We ran hybrid DFT (HSE06) on NSiTi2 (R-3m) and found that its lowest optical-branch frequency at the BZ center (negative for an imaginary mode) is 173.3 cm⁻¹.

When Co6CrY (P4/mmm) is calculated with PET-OMat-S (machine-learned potential), the lowest optical-branch frequency at the BZ center (negative for an imaginary mode) is 86.68 cm⁻¹.

We ran PET-OMat-S (machine-learned potential) on AuBiS (P1) and found that its lowest optical-branch frequency at the BZ center (negative for an imaginary mode) is 23.10 cm⁻¹.

We ran PET-MAD-S 1.6 (machine-learned potential) on Sn4SSe2Te (I-4m2) and found that its lowest optical-branch frequency at the BZ center (negative for an imaginary mode) is -119.2 cm⁻¹.

When GaIn5P6 (P3m1) is calculated with PET-OMat-S (machine-learned potential), the lowest optical-branch frequency at the BZ center (negative for an imaginary mode) is 35.27 cm⁻¹.

We ran DFT-PBEsol on Al2NiPt (I-4m2) and found that its lowest optical-branch frequency at the BZ center (negative for an imaginary mode) is 142.1 cm⁻¹.

When ScAl6GaN8 (P3m1) is calculated with SevenNet-0+D3(BJ) (machine-learned potential), the lowest optical-branch frequency at the BZ center (negative for an imaginary mode) is 66.07 cm⁻¹.

When N2RbV (Fd-3m) is calculated with SG4, the lowest optical-branch frequency at the BZ center (negative for an imaginary mode) is -93.39 cm⁻¹ and the linear birefringence (e-ray index minus o-ray index) is 0.000.

When Al5AsP2Sb2 (I-4m2) is calculated with PET-OMAD-S+D3(BJ) (machine-learned potential), the lowest optical-branch frequency at the BZ center (negative for an imaginary mode) is 50.87 cm⁻¹.

We ran DFT (r2SCAN) on As2ClInSe4 (C2/m) and found that its lowest optical-branch frequency at the BZ center (negative for an imaginary mode) is -38.19 cm⁻¹.

When CoMgRuZr (F-43m) is calculated with hybrid DFT (HSE06) (remark: doubtful: a missing or small moment may come from starting with too little spin, or none), the lowest optical-branch frequency at the BZ center (negative for an imaginary mode) is 194.3 cm⁻¹.

When Mo2Nb3W6 (C2/m) is calculated with DFT-PBEsol, the lowest optical-branch frequency at the BZ center (negative for an imaginary mode) is 64.43 cm⁻¹.